Computed values

Formula & Space group & Case & Functional & Remark & ΔE$_f$ [eV atom⁻¹] \\
\hline
AgAuInSn & #10 & 2 + 2 superlattice & PBE+D3(BJ) & doubtful: it includes the strain energy of another functional's geometry & -0.06 \\
Hf2Ti2CN & P2 & 2 + 2 superlattice & MACE-MPA-0 (machine-learned potential) & - & -0.95 \\
Cd$_2$MgN$_2$ & #139 & - & SevenNet-l3i5 (machine-learned potential) & - & 0.35 \\
TaInSeS & Pmm2 & 1 + 1 superlattice & AM05 & - & -0.82 \\
HgSeTeZn & #25 & - & PET-OMAD-S (machine-learned potential) & - & -0.33 \\
AlFe$_4$Zr & #51 & 2 + 2 superlattice & DFT (PBEsol) & - & -0.28 \\
HfO$_8$Sn$_2$Zr & #21 & - & DFT (PBE) & doubtful: it includes the strain energy of another functional's geometry & -2.50 \\
NbO$_8$Sc$_2$Ta & #3 & 1 + 1 superlattice & DFT-LDA & - & -3.54 \\
Ag$_2$Na$_2$SeTe & #99 & 1 + 1 superlattice & DFT (PBE) & - & -0.57 \\
C$_2$NbSi & #186 & - & DFT (PBE) & doubtful: it includes the strain energy of another functional's geometry & 0.10 \\
MgLaScO4 & P4/nmm & 2 + 2 superlattice & DFT (PBEsol) & - & -3.11 \\
PbSSeSn & #160 & - & DFT (PBEsol) & - & -0.49 \\
BeFeNiSi & #216 & - & DFT (PBEsol) & - & -0.56 \\
GeNi$_2$Ru$_2$Si$_3$ & #6 & - & revPBE & doubtful: it includes the strain energy of another functional's geometry & -0.47 \\
AgLiO$_2$Pd & #44 & - & SevenNet-0 (machine-learned potential) & - & -0.72 \\
GaSe & - & sheet & r²SCAN+D3(BJ) & doubtful: it includes the strain energy of another functional's geometry & -0.63 \\